Simulation summary

CH3NH2 on Al/Ru-terminated RuAl(110)
functional: rev-vdW-DF2
ZPE change on adsorption: 0.08 eV
net Bader charge of the adsorbate: 0.11 e
work-function difference between the surface with and without the adsorbate, one adsorbate per 1.01 nm²: -0.90 eV
highest harmonic wavenumber of the adsorbate: 3418 1/cm

gas-phase dissociative ionization e⁻ + Co(CO)2(NO)(NMe3) → Co(CO)2(NMe3) + NO⁺ + 2 e⁻
functional: PBE0-D3(BJ)//ωB97X-D3(BJ)
remark: not checked against measurements
thermochemical reaction threshold ΔE(0 K): 11.59 eV

hydroxylated rutile SnO2(110), with 4.7 terminal OH and 4.7 bridging OH per nm², reaction O-H* + WF6 → O-WF5* + HF (first ligand exchange), 1.29 nm² cell
functional: r2SCAN+rVV10
remark: this method missed its lab check on barriers; sensitive to the slab's thickness
activation energy from an intermediate: 0.82 eV
TS energy vs. separated reactants: -0.44 eV
reverse barrier from an intermediate: 0.72 eV
overall energy barrier including desorption (largest rise from any state to a later one): 1.19 eV

α-cristobalite SiO2 (101) with silanol number α_OH = 4.9 nm⁻² (single silanols), O atom (in ClOV; bonded to V; accepting an H bond from O) of the adsorbed product of the step O-VOCl2* + H → O-VOCl* + HCl (earlier: VOCl3 binds at O-H and loses Cl as HCl), at a coverage of 0.61/nm²
functional: PBEsol ΔSCF on r2SCAN+rVV10 geometries
remark: not checked against measurements; the product may have lower forms
E_B(O 1s) − E_B(O 1s, O bonded to V in VOCl3 gas): -1.63 eV

amorphous oxide of In and Ga in the atomic ratio 1:2, O atom (bonded to 2 In and 1 Ga at 1.83 to 2.20 Å), quenched, defect-free, sample ID 3
functional: HSE06 on r2SCAN geometries
remark: such values missed their lab check; a learned potential made the glass
¹⁷O C_Q: 5.48 MHz

Ru (space group P63/mmc), Co on Ru's site at the coherent twin boundary on (10-11)
functional: PBEsol on r2SCAN geometries
remark: not checked against measurements; this method finds another magnetic state
segregation energy at the smaller site in the fault plane (negative = bound): -0.418 eV

otherwise H-covered 3C-SiC(001)-2×1, band of the bend of SiH bonded to two C and Si (the higher in wavenumber of 2 such; one mode per cell) beside the reacting site before the step C2H2(g) → C2H2* (at the two atoms of one dimer (bare Si and bare Si)), 1.5 nm² cell
functional: r2SCAN+rVV10
remark: not checked against measurements; less sure, as it couples to atoms that were held
integrated IR absorption intensity per cell, polarised along the surface normal: 0.0 km/mol

hydroxylated wurtzite ZnO(0001), with 5.6 bridging OH per nm², surface O atom (bonded to H and 2 Zn; accepting an H bond from O; 0.1 Å above the adsorbate-free surface's top heavy atom; one of 2 alike) beside intact adsorbed Hf(NMe2)4, coverage 0.92 per nm²
functional: r2SCAN ΔSCF on r2SCAN+rVV10 geometries
remark: its lab check passed, but had no case like this; the slab has an unscreened polarization field; the slab's own field lowers the top's lines by roughly 0.2 eV against the substrate's; a bond of the surface opens
BE(O 1s) relative to E_vac of the surface prior to adsorption (single-line experimental calibration): 534.13 eV
O 1s CLS relative to the substrate component: 0.86 eV
O 1s BE shift from the substrate line (initial-state part only): -0.05 eV

gas-phase abstraction pathway from AlH(CH3)2 + Br to Al(CH3)2 + HBr
functional: collision-limit rate theory on PW6B95-D3(BJ)//ωB97X-D3(BJ)
remark: no saddle was found, and the real rate may be far lower; the pair may be trapped as a complex
decadic logarithm of an upper limit on the reaction rate constant in cm³ per molecule per second at 100 °C in the high-pressure limit: -9.4
decadic logarithm of an upper limit on the reaction rate constant in cm³ per molecule per second at 200 °C in the high-pressure limit: -9.4
decadic logarithm of an upper limit on the reaction rate constant in cm³ per molecule per second at 300 °C in the high-pressure limit: -9.3
decadic logarithm of an upper limit on the reaction rate constant in cm³ per molecule per second at 400 °C in the high-pressure limit: -9.3

In-Ga-Zn oxide (amorphous, 1:4:1 metal atomic ratio), O atom (bonded to 1 In and 3 Ga at 1.85 to 2.24 Å), quenched, defect-free, sample ID 8
functional: HSE06 on r2SCAN geometries
remark: such values missed their lab check; a learned potential made the glass
¹⁷O C_Q: 1.96 MHz

H_i near the SiO2/Si0.75Ge0.25(001) interface, Si0.75Ge0.25 strained to Si, 0.9 Å into the amorphous SiO2 from interface 2, bonded to 1 O at charge +1, bonded to 1 Si at charge -1, Fermi level at the VBM of Si0.75Ge0.25, against H2 molecules
functional: HSE06 hybrid DFT
remark: one site in one model; not checked against measurements
E_form(q = +1): 0.76 eV

the gas-phase dissociation W(CO)4(NMe3)⁺ (rearranged) → W(CO)4⁺ + NMe3
functional: ωB97M-V//ωB97X-D3(BJ)
remark: not checked against measurements; far from the other functionals
dissociation energy D_0: 2.76 eV